First-principles data

AsP₅ in Cm, monoclinic was studied in r²SCAN+rVV10 and r²SCAN, where its largest longitudinal e equals 0.11 C/m², its largest longitudinal d equals 3.2 pC/N, its largest shear d equals 3.3 pC/N, its size of hydrostatic d equals 2.8 pC/N, its largest longitudinal g equals 38.7 mV m/N and its largest thickness coupling k2 equals 0.4 %.